a mean-field microkinetic model on optB88-vdW//rev-vdW-DF2 (worse than guessing on published processes) predicts that thermal ALD of ruthenium films on Ru(10-15) from [Ru(acac)3] with consecutive O3 and H2 exposures (doses: 10 Pa for 2 s then 100 Pa for 10 s then 100 Pa for 10 s, with 5 s purges, acac: acetylacetonate) (remark: this model missed its lab check; every site acts as a step edge in the model; the precursor already loosens a ligand as it lands; the model has no sink for the precursor's carbon, so any that stays limits growth; self-limited growth) has a net Ru growth per cycle (200 °C) of 1.7 atoms/nm², a net Ru growth per cycle (300 °C) of 1.8 atoms/nm² and a net Ru growth per cycle (400 °C) of 1.6 atoms/nm².